crystal & symmetry & system & functional & remark & result \\
\hline
Ce3Pt4Ge2Si2 & Immm, #71 & under 4.5 GPa & HSE06 & doubtful: the cells may be in different spin or electronic states, so their differences needn't come from the stated change & density of states within about 0.4 eV of the Fermi level 0.447 states/eV per atom; spin polarisation near the Fermi level 4.80 % \\
Mg4BC & P3m1, #156 & - & TM & - & density of states within about 0.4 eV of the Fermi level 0.287 states/eV per atom \\
Np2Te5 & P42/nmc, #137 & uniaxially strained by +1.5% along [110] & PBEsol & - & density of states within about 0.4 eV of the Fermi level 1.973 states/eV per atom; spin polarisation near the Fermi level 87.25 %; energy relative to the unstrained cell 0.907 meV/atom; uniaxial stress, positive in tension 0.755 GPa \\
Nb4Ru2NiAl9 & P4mm & - & PBEsol & - & density of states within about 0.4 eV of the Fermi level 0.681 states/eV per atom; shear modulus (Hill average) 64.85 GPa; Young's modulus (Hill average) 170.9 GPa; elastic constant C11 225.2 GPa; elastic constant C12 115.7 GPa; elastic constant C13 130.7 GPa \\